Calculated properties

formula; system; functional; quadrupole coupling eQVzz/h of ²⁷Al [MHz]; net spin on the atom (in its Voronoi cell) [electrons]
wurtzite aluminum nitride; Y-for-Al substitution complexed with an Al vacancy, charge -1, spin 1, about Cs symmetry, nucleus: Al with 4 N at 1.78 to 1.92 Å, 3.14 Å from the atom with the most spin, mean of 2 alike; PBEsol on HSE06 geometries; -6.28; 0.003